We ran GGA-PBEsol on KNaVF6 (space group F-43m) and found that its heat of formation is -2.87 eV atom⁻¹.

We ran GGA-PBE on SnGe6C (space group P3m1) and found that its heat of formation is 0.41 eV atom⁻¹.